| Crystal | System | Method | Remark | Result |
|---|---|---|---|---|
| aluminum substituting for indium near the interface of amorphous Al2O3 on amorphous In3GaZn2O8 | at a depth of 0.1 Å in amorphous Al2O3 from interface 1, 5-fold coordinated by O | HSE06 | one site in one model; a metastable level; the glass itself may hold the carrier; this method missed its lab check | trap energy E_T − E_V for the +1/0 transition, with respect to the a-In3GaZn2O8 valence band 0.78 eV; separation between the amorphous In3GaZn2O8 conduction-band edge and the +1/0 trap level, E_C − E_t 1.48 eV; trap energy E_T − E_V for the +1/0 transition, with respect to the a-Al2O3 valence band 0.61 eV; separation between the amorphous Al2O3 conduction-band edge and the +1/0 trap level, E_C − E_t 4.83 eV |
| O vacancy with 2 neighboring O replaced by 2 N, near the a-HfO2/a-In3GaZn2O8 interface | at a depth of 0.1 Å in amorphous HfO2 from interface 1 | r2SCAN | one site in one model; a metastable level in HSE06; the glass itself may hold the carrier; involves a charge at which two N have bonded as N2 or its anion; the defect moves or rebonds away from this site; an unsure charge correction; the same calculation in HSE06 missed its lab check | trap energy E_T − E_V for the +5/+4 transition, with respect to the a-In3GaZn2O8 valence band 0.23 eV |